Calculated properties

With DFT-PBEsol, we obtain for palladium bismuth arsenide (Pd<sub>7</sub>BiAs<sub>2</sub>) (Fmmm, orthorhombic) an electronic density of states near the Fermi level (within about 0.4 eV) of 0.467 states/eV per atom.
Calculations on the neutral In<sub>Ag</sub> defect in Sr-Ag-In compound SrAgIn<sub>2</sub> (Cmcm, orthorhombic) (32-atom cell) with r²SCAN+SOC yield an electronic density of states near the Fermi level (within about 0.4 eV) of 0.344 states/eV per atom.
Calculations on a neutral N vacancy (site 4 of 6) in Zr2Ti3NbN6 (Pmm2) (48-atom cell) with DFT-PBEsol yield an electronic density of states near the Fermi level (within about 0.4 eV) of 0.401 states/eV per atom.
Calculations on the Bi<sub>Mn</sub> defect in L12 MnPt<sub>3</sub> (Pm-3m, cubic) (1 in 8) with DFT-r2SCAN (remark: doubtful) yield an electronic density of states near the Fermi level (within about 0.4 eV) of 0.669 states/eV per atom.
Calculations on the neutral In<sub>Sr</sub> defect in Sr-Pt-Zn-In compound SrPt<sub>2</sub>ZnIn (I-4m2, tetragonal) (25-atom cell) with DFT-PBEsol yield an electronic density of states near the Fermi level (within about 0.4 eV) of 0.418 states/eV per atom.
With DFT-PBEsol, we obtain for the Cu<sub>Co</sub> defect in cobalt platinum oxide (CoPtO<sub>4</sub>) (I4<sub>1</sub>md, tetragonal) (1 in 4) an electronic density of states near the Fermi level (within about 0.4 eV) of 0.652 states/eV per atom, a spin polarisation of the electronic states near the Fermi level of -15.46 %, a total spin magnetic moment of the cell of 6.414 μ_B and a maximum local spin moment of 0.930 μ_B.
Calculations on the neutral N<sub>i</sub> defect in Sc<sub>6</sub>SbAs<sub>3</sub>S<sub>2</sub> (P-1, triclinic) (36-atom cell) with MS1 yield an electronic density of states near the Fermi level (within about 0.4 eV) of 0.290 states/eV per atom.
Calculations on the Y-Fe-Pd compound YFePd<sub>6</sub> (P4/mmm, tetragonal) with DFT-HSE06 yield an electronic density of states near the Fermi level (within about 0.4 eV) of 0.431 states/eV per atom, a spin polarisation of the electronic states near the Fermi level of -26.04 % and a maximum local spin moment of 3.903 μ_B.
Calculations on the neutral V<sub>Al</sub> defect (next to 3 N and 1 P) in In<sub>2</sub>Al<sub>2</sub>N<sub>3</sub>P (Pm, monoclinic) (32-atom cell) with vdW-DF yield an electronic density of states near the Fermi level (within about 0.4 eV) of 0.247 states/eV per atom.
Calculations on the neutral N<sub>i</sub> defect in scandium bismuth telluride (Sc<sub>5</sub>BiTe<sub>4</sub>) (Immm, orthorhombic) (30-atom cell) with optB86b-vdW yield an electronic density of states near the Fermi level (within about 0.4 eV) of 0.644 states/eV per atom.
Calculations on the Ca-Cu-Cd compound CaCu<sub>9</sub>Cd<sub>2</sub> (P4/mbm, tetragonal) with DFT (LDA) yield an electronic density of states near the Fermi level (within about 0.4 eV) of 0.347 states/eV per atom.
With DFT-PBEsol, we obtain for the neutral Sn<sub>Si</sub> defect (site 4 of 5) in SnSi<sub>5</sub>C<sub>3</sub>Ge<sub>3</sub> (Pmm2, orthorhombic) (48-atom cell) an electronic density of states near the Fermi level (within about 0.4 eV) of 0.140 states/eV per atom.
Calculations on the neutral Vac<sub>V</sub> defect (site 2 of 3) in V-W-Mo compound V<sub>3</sub>WMo<sub>4</sub> (P4/mmm, tetragonal) (32-atom cell) with DFT-PBEsol yield an electronic density of states near the Fermi level (within about 0.4 eV) of 0.755 states/eV per atom.
With r²SCAN+D3(BJ), we obtain for strontium gallium nitride (Sr<sub>6</sub>Ga<sub>5</sub>N) (R-3c, rhombohedral) an electronic density of states near the Fermi level (within about 0.4 eV) of 0.403 states/eV per atom.
With r²SCAN+SOC, we obtain for the neutral V<sub>Zr</sub> defect in yttrium zirconium nitride (Y<sub>5</sub>Zr<sub>3</sub>N<sub>8</sub>) (R-3m, rhombohedral) (32-atom cell) an electronic density of states near the Fermi level (within about 0.4 eV) of 0.121 states/eV per atom.
Calculations on the neutral V<sub>C</sub> defect (next to 5 Nb and 1 Ti) in titanium niobium tantalum carbide (TiNb<sub>4</sub>TaC<sub>6</sub>) (P1, triclinic) (36-atom cell) with DFT-r2SCAN yield an electronic density of states near the Fermi level (within about 0.4 eV) of 0.322 states/eV per atom.
Calculations on Sn3Si8C3 (Cm) with DFT-HSE06 yield an electronic density of states near the Fermi level (within about 0.4 eV) of 0.137 states/eV per atom.
With r²SCAN+SOC, we obtain for Y4Au4SiGe3 (Cm) (remark: doubtful: the average over energy may be far from the value at the Fermi level itself, and can even change the other way) an electronic density of states near the Fermi level (within about 0.4 eV) of 0.386 states/eV per atom.
Calculations on Ru5Ir6Co (Immm) with DFT-PBEsol yield an electronic density of states near the Fermi level (within about 0.4 eV) of 1.001 states/eV per atom, a spin polarisation of the electronic states near the Fermi level of -1.94 % and a maximum local spin moment of 0.731 μ_B.
Calculations on the neutral Au<sub>Ga</sub> defect (site 1 of 2) in V-Au-Ga compound V<sub>12</sub>AuGa<sub>3</sub> (Pmmm, orthorhombic) (32-atom cell) with DFT-r2SCAN yield an electronic density of states near the Fermi level (within about 0.4 eV) of 1.234 states/eV per atom.
Calculations on the neutral Ta<sub>Mo</sub> defect (site 5 of 5) in Ta-W-Mo compound TaWMo<sub>14</sub> (P4/mmm, tetragonal) (32-atom cell) with r²SCAN-L yield an electronic density of states near the Fermi level (within about 0.4 eV) of 0.557 states/eV per atom.
Calculations on the neutral V<sub>Sc</sub> defect in scandium iron sulfide (Sc<sub>2</sub>FeS<sub>4</sub>) (I4<sub>1</sub>/amd, tetragonal) (28-atom cell) with DFT-PBEsol yield an electronic density of states near the Fermi level (within about 0.4 eV) of 0.499 states/eV per atom, a spin polarisation of the electronic states near the Fermi level of -72.73 %, a total spin magnetic moment of the cell of 18.87 μ_B and a maximum local spin moment of 3.384 μ_B.
With DFT-HSE06, we obtain for chromium tin oxide (CrSnO<sub>4</sub>) (I-4m2, tetragonal) an electronic density of states near the Fermi level (within about 0.4 eV) of 0.038 states/eV per atom, a spin polarisation of the electronic states near the Fermi level of 99.90 % and a maximum local spin moment of 1.943 μ_B.
Calculations on the Mn<sub>Ni</sub> defect in copper nickel iridium sulfide (CuNiIrS<sub>4</sub>) (Imma, orthorhombic) (1 in 4) with DFT-HSE06 yield an electronic density of states near the Fermi level (within about 0.4 eV) of 0.259 states/eV per atom, a spin polarisation of the electronic states near the Fermi level of 56.91 %, a total spin magnetic moment of the cell of 3.005 μ_B and a maximum local spin moment of 3.420 μ_B.
Calculations on the As<sub>S</sub> defect (next to 1 Mg and 3 Ti) in magnesium scandium titanium sulfide (Mg<sub>2</sub>ScTi<sub>3</sub>S<sub>8</sub>) (R-3m, rhombohedral) (1 in 16) with r²SCAN+SOC (remark: doubtful: the average over energy may be far from the value at the Fermi level itself, and can even change the other way) yield an electronic density of states near the Fermi level (within about 0.4 eV) of 0.639 states/eV per atom.
With DFT-HSE06, we obtain for the neutral V<sub>Pd</sub> defect (site 3 of 3) in Pd-Au-Cu compound Pd<sub>2</sub>Au<sub>3</sub>Cu (C2/m, monoclinic) (36-atom cell) an electronic density of states near the Fermi level (within about 0.4 eV) of 0.255 states/eV per atom.
Calculations on tantalum germanide (Ta<sub>7</sub>Ge) (Fmmm, orthorhombic) with r²SCAN+rVV10 yield an electronic density of states near the Fermi level (within about 0.4 eV) of 0.890 states/eV per atom.
With mBEEF, we obtain for the neutral V<sub>Al</sub> defect in Heusler ScAu<sub>2</sub>Al (32-atom cell) an electronic density of states near the Fermi level (within about 0.4 eV) of 0.422 states/eV per atom.
With vdW-DF-cx, we obtain for the Ag<sub>Ru</sub> defect in Ru-Co-Cu compound RuCoCu<sub>2</sub> (P4/mmm, tetragonal) (1 in 9) an electronic density of states near the Fermi level (within about 0.4 eV) of 1.163 states/eV per atom, a spin polarisation of the electronic states near the Fermi level of -35.76 % and a maximum local spin moment of 1.740 μ_B.
Calculations on the neutral V<sub>Sn</sub> defect (9-fold site) in La-Rh-Sn compound LaRhSn<sub>3</sub> (I4mm, tetragonal) (25-atom cell) with GAM yield an electronic density of states near the Fermi level (within about 0.4 eV) of 0.622 states/eV per atom.
Calculations on Ti substituting for Ta in TaNi3 (Pm-3n) (1 in 8) with DFT-r2SCAN yield an electronic density of states near the Fermi level (within about 0.4 eV) of 0.856 states/eV per atom.
With DFT-PBEsol, we obtain for the neutral Ca<sub>Sn</sub> defect (13-fold site) in Ca-Au-Sn compound Ca<sub>2</sub>Au<sub>3</sub>Sn<sub>2</sub> (C2/m, monoclinic) (42-atom cell) an electronic density of states near the Fermi level (within about 0.4 eV) of 0.320 states/eV per atom.